## Pm-3m CsBr(110) on R3m CsGeI3(11-20)
r²SCAN+rVV10 results
work of interfacial separation: 0.125 J/m^2
shortest film–substrate distance: 3.91 angstrom
dipole-induced potential shift at the interface: 0.0195 eV

## Si(110) grown on La2Si2O7(011)
r²SCAN+rVV10 results
work of interfacial separation: 0.953 J/m^2
shortest film–substrate distance: 1.71 angstrom
dipole-induced potential shift at the interface: 2.91 eV